compound; case; method; remark; result
single Ni impurity atom in glassy SiOₓ with x = 1.5; charge -1, Fermi level at mid-gap, mean over cells' lowest sites; DFT (r2SCAN); "not checked against measurements; the glass is a bond-switching model"; "solution energy relative to bulk Ni 2.40 eV; E_sol (ref. free Ni atom) -2.19 eV"
gallium zinc oxide (amorphous, 1 Ga per 5 Zn); Zn atom (bonded to 5 O at 1.98 to 2.16 Å), defect-free, quenched sample 5; r2SCAN with semicore states; "such values missed their lab check; a learned potential made the glass"; ⁶⁷Zn quadrupolar coupling constant C_Q 28.5 MHz
indium zinc oxide (amorphous, 5 In per 1 Zn); "O atom (neighbours In at 2.08 Å (which has 5 O), In at 2.14 Å (5 O), In at 2.20 Å (6 O), Zn at 2.28 Å (5 O); 3.66 Å from the defect) at an O vacancy holding two H (charge 0; as two H on metals; the missing O was bonded to 3 In; nearest metals In at 1.8 Å, In at 2.2 Å, In at 2.3 Å, In at 3.1 Å and In at 3.3 Å)"; DFT (r2SCAN); "such values missed their lab check; a learned potential made the glass; includes a lasting rearrangement of the glass"; "¹⁷O quadrupole coupling C_Q (eQV_zz/h) 3.52 MHz; asymmetry parameter of the nuclear quadrupole interaction 0.42"
CH3F on θ-CuAl2(101), Al/Cu termination; -; detailed balance with unit sticking on r2SCAN+rVV10//rev-vdW-DF2; the same calculation in rev-vdW-DF2 missed its lab check on binding energies; "log₁₀ of the desorption rate coefficient in s⁻¹ at 200 °C 12.0; log₁₀ of the desorption rate coefficient in s⁻¹ at 300 °C 12.2; log₁₀ of the desorption rate coefficient in s⁻¹ at 400 °C 12.4"